Simulation summary

formula, system, functional, remark, infrared intensity per cell for polarization perpendicular to the surface [km/mol]
(101)-oriented alpha-cristobalite SiO2 with 4.9 Q3 Si-OH surface sites per nm², "band of the Si-O stretch of OH bonded to Si (mixed with the motion of the slab's own bonds; bend of OH bonded to Si; 5 modes per cell) at the reacting site before the step O-Ru(C5H5)(CO)2* + H2O → O-Ru(OH)(CO)2* + CpH (earlier: RuCpEt(CO)2 binds at O-H and loses Et as C2H6), 1.6 nm² cell", GGA-PBEsol, not checked against measurements, 150